Within PBEsol, YSc5N6 (space group P-3m1) (-2.4% biaxial strain in the (0001) plane) is found to have an electronic density of states near the Fermi level (within about 0.4 eV) of 0.048 states/eV per atom, a strain energy per atom of 20.87 meV atom⁻¹ and an average of the two in-plane principal stresses (tension taken as positive) of -12.11 GPa.
Within PBE, Mn3PtNi8 (space group No. 123) (+1.2% (001) biaxial strain) is found to have an electronic density of states near the Fermi level (within about 0.4 eV) of 1.013 states/eV per atom, a spin polarization near E_F of -1.78 %, a largest atomic spin magnetic moment of 3.404 μB, a strain energy per atom of 2.285 meV atom⁻¹ and an average of the two in-plane principal stresses (tension taken as positive) of 2.656 GPa.
pyrite-type PdSe2 (-0.5% (111) biaxial strain) was studied in PBE, where its electronic density of states near the Fermi level (within about 0.4 eV) equals 0.561 states/eV per atom, its strain energy per atom equals 0.341 meV atom⁻¹ and its average of the two in-plane principal stresses (tension taken as positive) equals -0.522 GPa.
ReMoS2Se2 (space group P3m1) was studied in optB88-vdW, where its electronic density of states near the Fermi level (within about 0.4 eV) equals 0.406 states/eV per atom.